(100)-oriented silicon with 10.2 × 10¹⁴ chlorine atoms/cm² added to its bare p(2×2) asymmetric-dimer surface, one impact of a neutral 25 eV Kr atom, 0° incidence (along the normal), aimed 0.1 Å from the top Si atom, passing an Cl 1.0 Å above the top at 1.85 Å and an Si at the top at 0.10 Å, slab temperature 0 K by RPBE on r2SCAN geometries (remark: not checked against measurements; a longer run might end differently; one trajectory, not a mean) -> net energy change of the relaxed slab plus any departed species at rest, relative to the pristine slab and the free projectile 3.17 eV